DFT results

When HfBi2 (#140) is calculated with r²SCAN+rVV10, the reflectance (450 nm) is 56 %, the reflectance (550 nm) is 59 %, the reflectance (633 nm) is 56 % and the reflectance (650 nm) is 55 %.

When Pd8CuGe2 (Immm) is calculated with r²SCAN, the reflectance (450 nm) is 56 %, the reflectance (550 nm) is 60 %, the reflectance (633 nm) is 63 % and the reflectance (650 nm) is 64 %.